Calculated properties

Q: What does DFT (r2SCAN) give for Ag_Ru in Sn4ZnRu (I4/mcm) (substitution level 1/4)?
A: The lattice parameter a is 6.821 Å, the c-axis lattice parameter is 11.21 Å, the average distance from the impurity site to the 10 nearest atoms is 2.948 Å and the ΔV/V (per-atom volumes) is 3.800 %.

Task: estimate the DFT (PBEsol) result for the (10-11) facet of Ru5Cr8 (R-3m) (7.9 Å thin film).
Answer: electron work function 4.55 eV

Task: estimate the DFT (PBEsol) result for Mo2Ge3 (C2/m).
Answer: density of states within about 0.4 eV of the Fermi energy 0.574 states/eV per atom

Q: What does r2SCAN+D3(BJ) give for ordered In0.6Al0.4Sb (I-4m2)?
A: The cell volume per atom is 32.3 Å3/atom.